{"compound": "CsRbAg2Br6", "space_group": "I-4m2", "method": "PET-OMat-S (machine-learned potential)", "formation energy [eV per atom]": -1.04}